kotoite (Mg3(BO3)2), ion: Mn2+ by r2SCAN+U, scaled to measurement → Mn²⁺ emission energy (r2SCAN+U) 1.80 eV
double perovskite Sr2NdBiO6 by r2SCAN → bulk modulus K 123 GPa
Ir5Pt2 [R-3m], (0001) face by RPBE → DFT-RPBE adsorption energy E_ads of H -0.21 eV
ReAsTeO7 [Pc] by r2SCAN+rVV10 → E_f -1.41 eV/atom
KSrCa3Co8GaGe7 [I4mm] by r2SCAN+rVV10 → atomic volume 18.5 Å^3/atom
CsNaSi6As6 [P2_1/m] by r2SCAN → E_f -0.32 eV/atom
Pb2Sc12N8S3 [P-6m2] by r2SCAN → atomic volume 14.5 Å^3/atom
AsTeSe2 [P1] by r2SCAN+rVV10 → E_f -0.03 eV/atom
BiSb2O6 [C2/c], (100) face, slab: large by the study of adsorption in HSE06+D4 (starting from r2SCAN's structures) → OH adsorption energy (HSE06+D4) 1.77 eV
NbMo6S8 [P1] by r2SCAN → G-modulus 41 GPa, elastic modulus 104 GPa
Ba2SiTe2S2 [P2_1/m] by r2SCAN+rVV10, without spin-orbit coupling, over all directions → average electron effective mass 0.58 m₀
Ca3Si8H [R-3m] by r2SCAN → E_f -0.34 eV/atom
ordered InSe0.5S0.5 [P6_3mc] by HSE06 → theoretical smallest direct gap 1.43 eV, bandgap calculated with spin–orbit coupling (SOC) 1.41 eV
RbKNaTlF6 [P2_1] by r2SCAN → theoretical VBM–CBM gap 4.34 eV
Ti2Ge2N [P6_3/mmc], neutral vacancy on the germanium sublattice (VGe), Ge-rich regime by r2SCAN → ΔEf 0.45 eV
BeGaSiN3 [Pna21] by a calculation of effective masses (r2SCAN on HSE06's structure, without spin-orbit coupling) → conduction-band density of states effective mass 0.39 m₀, hole DOS mass 3.17 m₀, ⟨mh*⟩ 2.14 m₀, closest approach in energy of the next band to the lowest conduction band in the vicinity of the CBM 0.72 eV, minimum directional electron effective mass 0.38 m₀, electron effective mass in the heaviest direction 0.43 m₀
AgZnGaS3 [C222_1], (101) face by r2SCAN → surface energy γ 0.46 J/m2
Ca2HfZrO6 [P2_1/c] by r2SCAN → E_f -3.64 eV/atom
ZnSiN2 [I-42d] by HSE06 → theoretical VBM–CBM gap 4.58 eV
CuZn2GaTe4 [I-42m], (102) surface by the study of adsorption in HSE06 (starting from r2SCAN+rVV10's structures) → Ead of O using HSE06 1.80 eV, Ead of S using HSE06 0.57 eV, oxygen adsorption energy minus sulfur adsorption energy with the HSE06 hybrid functional 1.23 eV
Cs4Mg3As2S2 [Cccm] by HSE06+D3 → theoretical smallest direct gap 2.83 eV, bandgap calculated with spin–orbit coupling (SOC) 2.68 eV, density 4.09 g/cm³, formation energy ΔEcp relative to the most competing phases 24 meV atom⁻¹
CuAlSi2P4 [I-4] by r2SCAN → G-modulus 63 GPa, elastic modulus 156 GPa
Mg3Pd13Si2 [P4/mmm] by PBEsol → bulk modulus K 159 GPa
ordered Cd0.125Zn0.875Se [F-43m], (110) face by RPBE → DFT-RPBE adsorption energy E_ads of H 1.42 eV